Calculated properties

RPBE//r2SCAN+rVV10 run on clean Ru(0001), full inhibitor layer of iodoethane (bound by EtI → C2H4* + I* + ½ H2), 1.57 nm² slab cell, inhibitor loading 2.5 molecules/nm² (remark: r2SCAN+rVV10 missed its lab check on layers' densities and losses; the first product reacted further) finished: mean energy of reaction per molecule = -1.25 eV, reaction energy for refilling the vacancy left by the most weakly bound molecule = -1.09 eV